Crystal & System & Functional & Remark & log10 of the backward rate constant in site⁻¹ s⁻¹ at 300 °C and unit coverages \\
\hline
reaction Ir(MeCp)(chd)* + O* → Ir(MeCp)* + cyclo[CH(O)CHCH2CH2CHCH]* on Ir(100) & chd: 1,3-cyclohexadiene & harmonic transition-state theory on optB88-vdW//rev-vdW-DF2 & the same calculation in rev-vdW-DF2 missed its lab check on barriers; the path may rise further; the barrier may be far too high, as the path may not begin at the reactant's lowest pose; only an estimate, as no saddle converged & -5.8 \\
O$_{3}$* → O$_{2}$* + O* step on an Ru(10$\bar{1}$5) slab with 2.4 Me-amd per nm² already adsorbed & 1.69 nm² cell, Me-amd: N,N'-dimethylacetamidinate & harmonic transition-state theory on rev-vdW-DF2 & this method missed its lab check on clean surfaces' barriers; an adsorbed state may be short-lived; it may split as it lands; no saddle, as the path falls straight to the products; may be too fast, as any rise to the separated fragments isn't counted; a reactant or product has no intact minimum & -13.7 \\
NH$_{3}$* → NH$_{2}$* + H* on Cp-precovered Mo(321) (2.4 Cp/nm²) & surface cell area 1.67 nm² & harmonic transition-state theory on r2SCAN+rVV10//rev-vdW-DF2 & the same calculation in rev-vdW-DF2 missed its lab check on clean surfaces' barriers; the layer rearranges into a lower form than its reference; the layer has a lower arrangement that the search missed & -6.3 \\